First-principles data

Formula  Symmetry  System  Functional  Result
Pb2LiBr5  I4/mcm  -  r2SCAN+rVV10  calculated direct band gap 3.52 eV
CuLi3S2  P-4m2  temperature: 300, bands: hse06, carriers: holes, doping: 19  phonons at Γ and the response to a field (r2SCAN)  static relative permittivity supplied to AMSET 8.7; effective polar-optical-phonon (POP) energy 44 meV
HfNiS2  P3m1  -  r2SCAN  electronic dielectric constant 18.99; minimum optical vibrational frequency 130 1/cm; maximum zone-center phonon frequency with LO-TO splitting 369 1/cm; refractive index for light polarised along the slowest principal axis 4.56; average transverse effective charge of nickel -1.50 e
Si12O23  P1  -  r2SCAN, averaged at 300 K  ⟨m_h*⟩ 9.73 m₀
Sn2AgLi2  I41/amd  -  r2SCAN  E_f -0.2 eV atom⁻¹
In6Te2Se7  Cm  -  r2SCAN+rVV10  net magnetic moment μ 0.0 μ_B/atom
KC3  P-3m1  -  PBEsol  resistivity ρ at 300 K 11 uOhm cm
Zn2ScSbO6  R3  -  r2SCAN  electronic dielectric constant 4.23; lowest zone-center optical phonon frequency 102 1/cm; maximum zone-center phonon frequency with LO-TO splitting 732 1/cm; mean infrared-active phonon frequency 180 1/cm